First-principles data

formula & case & method & remark & result \\
\hline
wurtzite-phase Al$_{0.67}$Sc$_{0.33}$N(0001) layer between two molybdenum (110) contacts held at the same potential & 8 cation planes thick, ordered alloy with zigzag chains of the rarer cation, bcc Mo strained to fit the film, abrupt single-domain model, with Nb in place of the metal of the electrode's first plane at its top interface & r2SCAN+rVV10 & not checked against measurements & difference in average electron barrier height of the two interfaces (polarization up minus down) 0.14 eV; E$_{up}$ − E$_{down}$ per unit area 0.44 J/m^2; top-electrode bias that makes the up and down polarization states degenerate, to first order -0.20 V \\
a shorted capacitor of polar (Pca21) HfO2 (001) between W(110) electrodes & 8 cation planes thick, bcc W strained to fit the film, abrupt single-domain model, polarization counted from cubic fluorite, with 1 O added for each outermost cation at its top interface & PBEsol on r2SCAN+rVV10 geometries & not checked against measurements & difference in average electron barrier height of the two interfaces (polarization up minus down) -0.39 eV; E$_{up}$ − E$_{down}$ per unit area 0.04 J/m^2 \\
short-circuited W(110)/Hf$_{0.5}$Zr$_{0.5}$O$_{2}$(001)/W(110) capacitor with a polar Pca2_1 film & 8 cation planes thick, ordered alloy, bcc W strained to fit the film, abrupt single-domain model, polarization counted from cubic fluorite, with Mo in place of all the outermost cations and 1 O added for each outermost cation at its top interface & LDA on r2SCAN+rVV10 geometries & not checked against measurements; sensitive to spin & difference in average electron barrier height of the two interfaces (polarization up minus down) -0.22 eV \\
shorted capacitor of wurtzite Al0.67Sc0.33N (0001) on Pt(111) and under Ti(0001) & 8 cation planes thick, ordered alloy with zigzag chains of the rarer cation, fcc Pt and hcp Ti strained to fit the film, single domain & LDA on r2SCAN+rVV10 geometries & not checked against measurements; an electrode reconstructed; an interface reacted & difference in average electron barrier height of the two interfaces (polarization up minus down) -0.50 eV; E$_{up}$ − E$_{down}$ per unit area 2.35 J/m^2 \\